| Formula | Case | Method | Remark | Binding energy of the W 4f7/2 photoemission line (zero at the Fermi level, calibrated using one measured line) [eV] | W 4f7/2 chemical shift referenced to the substrate's own W 4f7/2 line [eV] |
|---|---|---|---|---|---|
| W(110) slab with a p(2×1) array of O adatoms in threefold-coordinated hollows (½ monolayer) | surface W atom (bonded to O and 10 W, and to In of the adsorbate; 1.2 Å below the adsorbate-free surface's top heavy atom; one of 2 alike) beside the adsorbed product of the step InMe3 → InMe2* + Me*, coverage 0.88 per nm² | PBEsol ΔSCF on r²SCAN+rVV10 geometries | its lab check passed, but had no case like this; the product may have lower forms | 31.42 | 0.03 |